DFT results

According to PBEsol+D3, CO2 (P42/mnm) has a theoretical smallest direct gap of 7.188 eV.